First-principles data

r2SCAN gives Pd2MgLi in No. 123 an enthalpy of formation of -0.59 eV atom⁻¹.